According to PBEsol, a kink in the [11̄0]-oriented step on the (110) surface of cubic Rh (Fm3̄m, #225) (for the rhodium atom having 6 neighbors in a 3.20 Å radius, on the unreconstructed high-index (10 11 2̄) face with one kink every 10.7 Å and 9.9 Å wide terraces) has an outward displacement from the bulk site (normal to the vicinal surface) of -0.16 Å, a mean change in its bond lengths from the bulk of -2.9 % and a centre of its occupied d states (relative to the Fermi level) of -2.22 eV.
At the r²SCAN level, the point defect Os_Rh in orthorhombic RhSi (Pnma, #62) shows a Bader charge of Os of -1.14 e, a magnetic moment of Os of 0 μB, a relaxation volume of 0.4 Å³, a shortest Os-Si distance of 2.42 Å and a shortest Os-Rh distance of 2.87 Å.